Simulation summary

Calculations on Ca1 O1 Pb3 Se3 [P4/mmm] with r2SCAN+rVV10 yield a density of 7.30 g/cm3, a ΔE vs. competing phases of 352 meV per atom, an atomisation energy per atom of 3.78 eV atom⁻¹ and an electronic density of states at the Fermi level N(EF) of 0.01 per eV per atom.
With r2SCAN+rVV10, we obtain for C1 Mg2 N4 Ti1 [P-3m1] a density of 3.44 g/cm3, a ΔE vs. competing phases of 33 meV per atom and an atomisation energy per atom of 5.61 eV atom⁻¹.